amorphous InGaZnO4 (cooled at 270 K/ps), O atom (neighbours Ga at 1.78 Å (which has 4 O), Zn at 1.94 Å (4 O), Zn at 2.00 Å (3 O); 2.73 Å from the defect) at an O vacancy holding one H (charge +1; as H on metal; the missing O was bonded to 1 In, 1 Ga and 2 Zn; nearest metals Zn at 1.6 Å, In at 2.2 Å, Zn at 2.6 Å, Ga at 3.1 Å and In at 3.4 Å) by r2SCAN (remark: such values missed their lab check; a learned potential made the glass; includes a lasting rearrangement of the glass) → ¹⁷O QCC (C_Q) 4.33 MHz, EFG asymmetry parameter η 0.63